Simulation summary

* conversion of adsorbed CH3C(O)2CHC(CH3)O and adsorbed oxygen into adsorbed CH3C(O)2CHC(CH2)O and adsorbed OH on Mo(110): rev-vdW-DF2 (remark: not checked against measurements) ΔE_r (each adsorbed species calculated separately) 0.59 eV
* reaction Ru(PhEt)(chd)* → Ru(PhEt)* + chd* on Ru(10-15), PhEt: ethylbenzene, chd: 1,3-cyclohexadiene: r2SCAN+rVV10//rev-vdW-DF2 (remark: this method puts whole depositions too far uphill; a bond is so stretched that an adsorbate may be little more than its pieces) ΔE_r (each adsorbed species calculated separately) -0.93 eV
* methyl-terminated amorphous SiO2 with residual OH (2.8 Si-CH3 and 1.4 OH per nm²), a model of SiOCH, reaction O-H* + Mo(NMe2)4 → O-Mo(NMe2)3* + HNMe2 (Mo(NMe2)4 = tetrakis(dimethylamido)molybdenum), 1.45 nm² cell: r2SCAN+rVV10 (remark: not checked against measurements; one patch of a glass that a learned potential made; the slab may have a lower form) ΔE, separated reactants → separated products -0.72 eV, ΔE_r for non-interacting reactants going to non-interacting products, with the surface annealed -0.83 eV